DFT results

r2SCAN meta-GGA predicts that the Ir$_{3}$Rh$_{3}$V$_{2}$(001) surface in Amm2 (terminated by 2 Rh over VRh) has a work function of 4.8 eV. r2SCAN meta-GGA gives the (101) surface of ZrNiGa2 in I4mm (ending in 3 Zr over 2 Ni) a work function of 3.9 eV. r2SCAN meta-GGA gives the Cu$_{2}$GdO$_{4}$(11$\bar{1}$) surface in C2/c (terminated by O over GdO) a work function of 4.5 eV. r2SCAN meta-GGA gives the AlW$_{3}$(110) surface in Pm$\bar{3}$n (terminated by W over W and W) a work function of 3.9 eV. r2SCAN+rVV10 predicts that the Sb$_{3}$Se$_{4}$(20$\bar{1}$) surface in C2/m (terminated by Se over Sb, Se and Sb) has a work function of 4.3 eV. r2SCAN+rVV10 predicts that the silver gallium ditelluride(100) surface in P$\bar{4}$m2 (terminated by GaTe over AgTe) has a work function of 4.3 eV. r2SCAN+rVV10 gives the ZrSc$_{3}$Sb$_{4}$(110) surface in Cmmm (terminated by a half layer of Sc over 2 Sb) a work function of 2.5 eV. r2SCAN meta-GGA gives the HP-SnPdLa(10$\bar{1}$0) surface (terminated by a half layer of SnPdLa over Sn) a work function of 3.7 eV. r2SCAN meta-GGA predicts that the Ni$_{7}$Fe$_{5}$(312) surface in C2/m (terminated by Ni7Fe5 over Ni7Fe5) has a work function of 5.0 eV. r2SCAN meta-GGA predicts that the L21 CrRu$_{2}$Ge(100) surface (terminated by 2 Ru over CrGe) has a work function of 4.1 eV. r2SCAN meta-GGA predicts that the PtTm$_{2}$(001) surface in Pnma (terminated by Tm over Pt) has a work function of 2.9 eV. r2SCAN meta-GGA gives the K2NiF4-type RuBa$_{2}$O$_{4}$(101) surface in I4/mmm (terminated by Ba over O) a work function of 1.9 eV.